First-principles data

1. sodium iron oxide (NaFe3O6) (space group R3): DFT (r2SCAN) net magnetic moment μ 0.30 μB/atom
2. terbium nickel antimonide (TbNi2Sb2) (space group I4/mmm): DFT (r2SCAN) (remark: 4f moments left out) net magnetic moment μ 0.00 μB/atom
3. SrCu2SiS4 (space group I-42m): DFT (r2SCAN) net magnetic moment μ 0.00 μB/atom
4. Mn2GeSi2 (space group Pcca): DFT (r2SCAN) net magnetic moment μ 0.00 μB/atom
5. TaBe3 intermetallic (space group R-3m): DFT (r2SCAN) net magnetic moment μ 0.00 μB/atom
6. SrLaMnWO6 (space group I-4): r2SCAN+U net magnetic moment μ 0.00 μB/atom
7. BaRhBi (space group P213): r2SCAN+rVV10 net magnetic moment μ 0.00 μB/atom
8. CoFeO(AsO4) (space group C2/c): DFT (r2SCAN) net magnetic moment μ 0.00 μB/atom
9. TaBr5 (space group C2/m): rev-vdW-DF2 net magnetic moment μ 0.00 μB/atom
10. Li4Al3F13 (space group P-43m): DFT (PBE) net magnetic moment μ 0.00 μB/atom
11. hafnium tantalum carbide (HfTa4C5) (space group P63/mmc): DFT (r2SCAN) net magnetic moment μ 0.00 μB/atom
12. cadmium thorium vanadium oxide (CdThV2O8) (space group I-4m2): r2SCAN+rVV10 net magnetic moment μ 0.00 μB/atom
13. Li3FeN2 (space group P1): DFT (r2SCAN) net magnetic moment μ 0.00 μB/atom
14. cubic MoC: DFT (PBE) net magnetic moment μ 0.00 μB/atom
15. Ni5ZnAl2 (space group Pmm2): DFT (r2SCAN) net magnetic moment μ 0.00 μB/atom
16. Rb3RhO4 (space group I4/mmm): DFT (r2SCAN) (remark: the magnetic order is undecided) net magnetic moment μ 0.00 μB/atom
17. PbThO3 (space group P4/nmm): hybrid DFT (HSE06) net magnetic moment μ 0.00 μB/atom
18. Ba2ZnO2Br2 (space group C2/m): DFT (r2SCAN) net magnetic moment μ 0.00 μB/atom
19. manganese ruthenium oxide (MnRuO4) (space group Cmmm): r2SCAN+U net magnetic moment μ 0.17 μB/atom
20. VClF (space group I41md): r2SCAN+U net magnetic moment μ 0.00 μB/atom
21. sodium niobium selenide (NaNbSe2) (space group P63/mmc): HSEsol net magnetic moment μ 0.00 μB/atom
22. KAsF6 (space group R-3): DFT (r2SCAN) net magnetic moment μ 0.00 μB/atom
23. copper cobalt fluoride (Cu2CoF9) (space group P-3m1): r2SCAN+U net magnetic moment μ 0.00 μB/atom
24. CuSi2P3 (space group Cc): DFT (r2SCAN) net magnetic moment μ 0.00 μB/atom
25. cobalt hydride (Co3H2) (space group I4/mmm): DFT (PBE) net magnetic moment μ 0.00 μB/atom
26. mercury palladium vanadium selenide (Hg2Pd3VSe6) (space group P-3m1): DFT (r2SCAN) net magnetic moment μ 0.00 μB/atom
27. FeCoRhZn intermetallic (space group F-43m): DFT (r2SCAN) net magnetic moment μ 1.21 μB/atom
28. RbPbF3 (space group R3c): r2SCAN+rVV10 net magnetic moment μ 0.00 μB/atom
29. bismuth gallium aluminum oxide (Bi2GaAlO6) (space group Pm): r2SCAN+rVV10 net magnetic moment μ 0.00 μB/atom
30. LaMnTl intermetallic (space group P4/nmm): DFT (r2SCAN) net magnetic moment μ 0.00 μB/atom
31. molybdenum platinum silicide (MoPt5Si) (space group P4/mmm): DFT (r2SCAN) net magnetic moment μ 0.24 μB/atom
32. hafnium titanium chromium germanide (HfTi2Cr3Ge3) (space group Amm2): DFT (r2SCAN) net magnetic moment μ 0.62 μB/atom